Simulation summary

Within r2SCAN+U, Rb3Pu(PO4)2 in C2/m is found to have an absolute value of the spin moment μS at the Pu site (SOC included) of 4.29 μB and a total spin mag. moment incl. SO coupling of 4.86 μB per formula unit.
tetragonal HfMnAu4 in #123 was studied in DFT (r2SCAN), where its absolute value of the spin moment μS at the Mn site (SOC included) equals 4.25 μB and its total spin mag. moment incl. SO coupling equals 4.21 μB per formula unit.
Within r2SCAN+U, K2PbUBr8 in P2/m is found to have an absolute value of the spin moment μS at the U site (SOC included) of 1.82 μB and a total spin mag. moment incl. SO coupling of 1.89 μB per formula unit.
Within DFT (r2SCAN), orthorhombic WNi3Rh2 in #65 is found to have an absolute value of the spin moment μS at the Ni site (SOC included) of 0.16 μB and a total spin mag. moment incl. SO coupling of 0.62 μB per formula unit.
tetragonal AcMnO4 in #141 was studied in r2SCAN+U, where its absolute value of the spin moment μS at the Mn site (SOC included) equals 1.54 μB.
monoclinic KLiPu2Cl8 in #10 was studied in r2SCAN+U, where its absolute value of the spin moment μS at the Pu site (SOC included) equals 4.53 μB.
rhombohedral TlCeIn2Cl6 in #146 was studied in r2SCAN+U, where its absolute value of the spin moment μS at the Ce site (SOC included) equals 0.98 μB and its total spin mag. moment incl. SO coupling equals 0.99 μB per formula unit.
MnV2Te4 in Fd-3m was studied in r2SCAN+rVV10, where its absolute value of the spin moment μS at the Mn site (SOC included) equals 4.18 μB, its absolute value of the spin moment μS at the V site (SOC included) equals 2.33 μB and its total spin mag. moment incl. SO coupling equals 9.05 μB per formula unit.
Within r2SCAN+U, trigonal PbMnIrO6 in #163 is found to have an absolute value of the spin moment μS at the Mn site (SOC included) of 2.61 μB, an absolute value of the spin moment μS at the Ir site (SOC included) of 0.91 μB and an absolute value of the spin moment μS at the O site (SOC included) of 0.17 μB.
Na2LiUSe4 in Fmmm was studied in DFT (r2SCAN), where its absolute value of the spin moment μS at the U site (SOC included) equals 1.21 μB.
Within DFT (r2SCAN), cubic Yb4Os6O19 in #197 is found to have an absolute value of the spin moment μS at the Yb site (SOC included) of 0.57 μB and an absolute value of the spin moment μS at the Os site (SOC included) of 0.51 μB.
monoclinic Ra2GdAg5S6 in #12 was studied in DFT (r2SCAN), where its absolute value of the spin moment μS at the Gd site (SOC included) equals 6.93 μB.
Within r2SCAN+U, cubic KLaFeAmO6 in #216 is found to have an absolute value of the spin moment μS at the Fe site (SOC included) of 3.86 μB, an absolute value of the spin moment μS at the Am site (SOC included) of 3.90 μB and a total spin mag. moment incl. SO coupling of 8.84 μB per formula unit.
monoclinic BiMnO4 in #13 was studied in r2SCAN+U, where its absolute value of the spin moment μS at the Mn site (SOC included) equals 2.58 μB.
Within r2SCAN+U, cubic Ba2CrNpO6 in #225 is found to have an absolute value of the spin moment μS at the Cr site (SOC included) of 2.45 μB, an absolute value of the spin moment μS at the Np site (SOC included) of 1.65 μB and a total spin mag. moment incl. SO coupling of 1.12 μB per formula unit.
cubic Nb6FePt in #200 was studied in DFT (r2SCAN), where its absolute value of the spin moment μS at the Fe site (SOC included) equals 2.66 μB.
Within DFT (r2SCAN), tetragonal Na2SrUS4 in #119 is found to have an absolute value of the spin moment μS at the U site (SOC included) of 1.83 μB and a total spin mag. moment incl. SO coupling of 1.92 μB per formula unit.
Rh2NiSb in I4/mmm was studied in DFT (r2SCAN), where its absolute value of the spin moment μS at the Ni site (SOC included) equals 0.77 μB.
tetragonal Tl4UTe5 in #87 was studied in r2SCAN+rVV10, where its absolute value of the spin moment μS at the U site (SOC included) equals 1.89 μB and its total spin mag. moment incl. SO coupling equals 1.63 μB per formula unit.
Within r2SCAN+rVV10, monoclinic Fr2CuI4 in #11 is found to have an absolute value of the spin moment μS at the Cu site (SOC included) of 0.22 μB.
Within r2SCAN+rVV10, monoclinic Cs2CePa2Se6 in #12 is found to have an absolute value of the spin moment μS at the Ce site (SOC included) of 1.08 μB, an absolute value of the spin moment μS at the Pa site (SOC included) of 1.10 μB and a total spin mag. moment incl. SO coupling of 3.83 μB per formula unit.
Within DFT (r2SCAN), tetragonal PdPt3 in #139 is found to have an absolute value of the spin moment μS at the Pd site (SOC included) of 0.00 μB, an absolute value of the spin moment μS at the Pt site (SOC included) of 0.00 μB and a total spin mag. moment incl. SO coupling of 0.00 μB per formula unit.
Within r2SCAN+U, cubic Ra4Nb3VO12 in #229 is found to have an absolute value of the spin moment μS at the V site (SOC included) of 2.06 μB and a total spin mag. moment incl. SO coupling of 2.00 μB per formula unit.
Ni2Rh2IrPt2 in C2/m was studied in DFT (r2SCAN), where its absolute value of the spin moment μS at the Ni site (SOC included) equals 0.97 μB, its absolute value of the spin moment μS at the Rh site (SOC included) equals 0.58 μB, its absolute value of the spin moment μS at the Ir site (SOC included) equals 0.57 μB, its absolute value of the spin moment μS at the Pt site (SOC included) equals 0.20 μB and its total spin mag. moment incl. SO coupling equals 3.89 μB per formula unit.
Within r2SCAN+rVV10, monoclinic UTe2Cl2 in #12 is found to have an absolute value of the spin moment μS at the U site (SOC included) of 1.98 μB.
Within DFT (r2SCAN), monoclinic Li4PbCrO6 in #5 is found to have an absolute value of the spin moment μS at the Cr site (SOC included) of 1.62 μB.
Within DFT (r2SCAN), Cu2CoSnSe4 in I-42m is found to have an absolute value of the spin moment μS at the Co site (SOC included) of 2.27 μB.
monoclinic Rb2MnNp2Te6 in #12 was studied in r2SCAN+rVV10, where its absolute value of the spin moment μS at the Mn site (SOC included) equals 4.39 μB, its absolute value of the spin moment μS at the Np site (SOC included) equals 3.19 μB and its total spin mag. moment incl. SO coupling equals 10.79 μB per formula unit.
Within DFT (r2SCAN), Tl2CuPdF6 in I4/mmm is found to have an absolute value of the spin moment μS at the Cu site (SOC included) of 0.69 μB and an absolute value of the spin moment μS at the Pd site (SOC included) of 1.28 μB.
Within DFT (r2SCAN), tetragonal Ta5W4Cr in #123 is found to have an absolute value of the spin moment μS at the Cr site (SOC included) of 1.06 μB and a total spin mag. moment incl. SO coupling of 0.76 μB per formula unit.
Within DFT (r2SCAN), orthorhombic Ti3AuAl2 in #65 is found to have an absolute value of the spin moment μS at the Ti site (SOC included) of 0.84 μB.
Within r2SCAN+U, orthorhombic LiTl2CoF6 in #71 is found to have an absolute value of the spin moment μS at the Co site (SOC included) of 3.13 μB.